Formula; Symmetry; Case; Functional; Remark; Result
wurtzite GaN; #186; complex formed by F at an interstitial site and a Zn dopant on a Ga site, charge -1, Cs symmetry, local vibrational mode: the 2nd highest of 6, mostly of atoms other than the defect's F; PBEsol at r2SCAN's lattice; may lie within the host's longitudinal optical band; harmonic vibrational frequency 731 cm^-1
amorphous indium-gallium oxide (1:5 In:Ga); -; "O atom (bonded to 3 Ga; to 2 Ga without the defect; 3.37 Å from the defect) at an O vacancy (charge +2; the missing O was bonded to 3 Ga; nearest metals Ga at 1.6 Å, Ga at 2.0 Å, Ga at 2.1 Å, In at 2.9 Å and Ga at 3.6 Å)"; r2SCAN; "not checked against measurements; a learned potential made the glass; without the cell's charged background, about 0.2 eV higher per unit of positive charge; with the core hole its sign may differ"; "initial-state ΔBE(O 1s) vs. the O mean in the defect-free film 0.28 eV; defect-induced initial-state shift in the O 1s binding energy of the same atom 0.95 eV"
a single C adatom on bare NiSi(010), in the setting Pnma, whose b is the shortest axis; -; -; RPBE; "not checked against measurements; the thin slab distorts; the surface is metastable, as it has a lower form"; adatom binding energy relative to the free atom (negative = bound) -6.244 eV
HfO2(001) (monoclinic, aminated, 3.8 bridging NH2 + 3.8 bridging OH per nm²); -; "O atom (bonded to Ru; one of 3 alike) of intact adsorbed RuO4, coverage 0.95 per nm²"; r2SCAN+rVV10; the surface is metastable, as it has a lower form; "oxygen–ruthenium bond length 1.68 Å; height relative to the topmost heavy atom of the surface before adsorption 2.2 Å"
amorphous In-Ga-Zn oxide (In:Ga:Zn = 5:1:3); -; "Ga atom (bonded to 5 O; 2.32 Å from the defect) at interstitial H (charge -1; as a hydroxyl; nearest metals Ga at 2.3 Å, Zn at 2.4 Å, In at 2.7 Å, Zn at 2.8 Å and In at 2.9 Å)"; r2SCAN; "such values missed their lab check; a learned potential made the glass; it may ionize in a larger cell; metals trap two of the electrons, and in HSE06 such forms are almost never as stable as charge +1; includes a lasting rearrangement of the glass"; "⁷¹Ga NMR quadrupolar coupling parameter C_Q -18.4 MHz; quadrupole asymmetry parameter η 0.35"
manganese-containing Σ = 7 (321)[-111] symmetrical tilt boundary in body-centred cubic Mo; -; substituting for Mo, 2.69 solute atoms per nm²; LDA; "the solute changed the boundary's structure; the functionals differ on the solute's moment"; local magnetic moment on the Mn solute 0.00 μ_B
amorphous GeSe2; -; reaction Se-Se + HBr → Se-Br + H-Se of one molecule with one Se-Se bond, lowest found in a search over such bonds; r2SCAN on r2SCAN+rVV10 geometries; "barely checked against measurements; a learned potential made the glass; probably about 0.2 eV too low, to judge by coupled cluster on molecules"; saddle-point energy (isolated molecule + pristine glass taken as zero) 0.97 eV
diamond(001)-2x1, H-covered except at the site; -; reaction H(g) + F* → HF(g) (abstraction by a radical) at a surface C atom, a neighbouring C bears H, 1.01 nm² cell; transition-state theory on HSE06-D3(BJ)//r2SCAN+rVV10; r2SCAN+rVV10 missed its lab check on barriers; "common logarithm of the barrier-crossing frequency per free site, in s⁻¹, from the gas at 1 Torr and 700 °C 0.1; common logarithm of the barrier-crossing frequency per free site, in s⁻¹, from the gas at 1 Torr and 900 °C 1.1; common logarithm of the barrier-crossing frequency per free site, in s⁻¹, from the gas at 1 Torr and 1100 °C 1.8"
Os; P63/mmc; dissolved Sn; optB86b-vdW on r2SCAN geometries; the same calculation in r2SCAN missed its lab check on differences between solutes; Q_vac (equilibrium, from the most stable site) 5.75 eV
bare (110)-oriented tungsten surface; -; "surface W atom (bonded to H and 10 W, and to 2 C of the adsorbate; 0.1 Å above the adsorbate-free surface's top heavy atom; one of 2 alike) beside the adsorbed product of the step ZnEt* → Zn* + Et* (earlier: ZnEt2 dissociates at its bond to Et), coverage 0.88 per nm²"; r2SCAN on r2SCAN+rVV10 geometries; the product may have lower forms; "net Bader charge of the tungsten atom in the ground state 0.26 e; Bader charge on W in the core-hole state, including the charge of the hole -0.32 e; range of initial-state W 4f7/2 core-level shifts among like atoms (max − min) 0.09 eV"
C-type Y2O3; -; complex formed by a Si dopant on an Y site and a N dopant on an O site, charge 0, C1 symmetry, local vibrational mode: the highest of 4, mainly a stretch of Si-N; r2SCAN; its lab check passed, but had no case like this; "harmonic ¹⁴N → ¹⁵N isotope shift for the defect N atom -16.3 cm^-1; harmonic vibrational frequency shift on substituting ³⁰Si for the defect's ²⁸Si -7.9 cm^-1"
LiF (100) surface; -; ligand transfer F* + Si(CH3)4 → CH3* + SiF(CH3)3, which hands CH3 to a top Li atom (originally bonded to 5 F), 1.18 nm² cell; r2SCAN+rVV10; -; "transition-state Bader charge of the reacting Li atom 0.90 e; transition-state Bader charge of the reacting F atom -0.93 e; transition-state Bader charge of the reacting Si atom 3.01 e; transition-state Bader charge of the reacting C atom -0.50 e"